DFT-r2SCAN gives the (100) facet of tetragonal Ti4Re3Pd in P4/mmm a workfunction of 3.90 eV.
DFT-r2SCAN predicts that the (3-2-12) facet of rhombohedral Lu6MgPt7 in R-3 has a workfunction of 3.60 eV.
r²SCAN+rVV10 gives the (0001) surface of YI2 in P-3m1 a workfunction of 3.22 eV.
DFT-r2SCAN gives the (110) surface of PaV2Si2C in I4/mmm a workfunction of 3.65 eV.
DFT-r2SCAN gives the (112) facet of tetragonal Pt3Ga2Si4 in P4/mbm a workfunction of 4.71 eV.
DFT-PBEsol gives the (001) facet of monoclinic KHf2S4 in P2_1/m a workfunction of 1.02 eV.
DFT-r2SCAN gives the (001) facet of tetragonal Na14Li in I4/m a workfunction of 2.66 eV.
DFT-r2SCAN predicts that the (201) facet of monoclinic Ti2Pd5 in C2/c has a workfunction of 4.54 eV.
DFT-r2SCAN gives the (016) facet of monoclinic ordered NiGe0.75Si0.25 in P2_1/m (no spin) a workfunction of 4.58 eV.
DFT-r2SCAN gives the (111) facet of monoclinic NdRuSi2 in P2_1/m a workfunction of 4.04 eV.
DFT-r2SCAN gives the (001) facet of tetragonal TiV4MnRu2 in P4/mmm a workfunction of 2.89 eV.
r²SCAN+rVV10 predicts that the (110) facet of cubic Pt9Ge2As6 in Fm-3m has a workfunction of 4.75 eV.
DFT-PBEsol predicts that the (001) surface of ReGeSb in P4/nmm has a workfunction of 4.37 eV.
DFT-r2SCAN gives the (31-2) facet of monoclinic Sc3Hf2N4 in C2/m a workfunction of 2.87 eV.
DFT-PBEsol gives the (210) surface of Ir2HfIn in Fm-3m a workfunction of 4.25 eV.
DFT-r2SCAN predicts that the (111) facet of orthorhombic HfTaB3 in Cmcm has a workfunction of 4.03 eV.
DFT-r2SCAN gives the (10-12) facet of hexagonal SrBeSi in P6_3/mmc a workfunction of 3.20 eV.
DFT-r2SCAN gives the (3-1-21) facet of rhombohedral Fe8Ga in R-3 a workfunction of 4.00 eV.
DFT-r2SCAN gives the (0001) facet of trigonal Li2PtAl2 in P-3m1 a workfunction of 2.59 eV.
r²SCAN+rVV10 gives the (113) facet of tetragonal CaAu3Ga4 in P4/mmm a workfunction of 4.05 eV.
DFT-r2SCAN predicts that the (310) facet of tetragonal TiMo2P in I-42m has a workfunction of 3.95 eV.
r²SCAN+rVV10 predicts that the (015) surface of Li4Ba2SrBi4 in Immm has a workfunction of 3.76 eV.
DFT-r2SCAN predicts that the (101) facet of orthorhombic HfIr in Cmcm has a workfunction of 4.06 eV.
DFT-r2SCAN gives the (110) facet of half-Heusler TiNiSb a workfunction of 4.33 eV.
DFT-r2SCAN predicts that the (0001) facet of rhombohedral Fe2Ir3 in R-3m has a workfunction of 5.32 eV.
DFT-r2SCAN gives the (02-21) surface of Li12Al13O26 in R-3 a workfunction of 6.62 eV.
DFT-r2SCAN gives the (201) facet of cubic PtGa in P2_13 a workfunction of 4.80 eV.
DFT-r2SCAN predicts that the (101) facet of orthorhombic YPtGe in Pnma has a workfunction of 3.14 eV.
DFT-r2SCAN gives the (10-10) facet of hexagonal Hf2TiW3 in P6_3/mmc a workfunction of 3.97 eV.
DFT-r2SCAN predicts that the (110) facet of orthorhombic Mg2Ni3Pt in Cmcm has a workfunction of 3.95 eV.
DFT-PBEsol predicts that the (001) facet of monoclinic NaCo3O6 in C2/m has a workfunction of 3.24 eV.
DFT-r2SCAN predicts that the (0001) surface of PbAl2S3 in P-3m1 has a workfunction of 6.20 eV.